DFT results

* RuY6Sb2 (space group P-62m), neutral Y vacancy defect (Vac_{Y}) (11-fold site), 27-atom supercell, referenced to the pure elements: DFT-PBEsol formation energy 2.0 eV
* SnZrSe4, freestanding sheet: hybrid DFT (HSE06) ionization energy 6.4 eV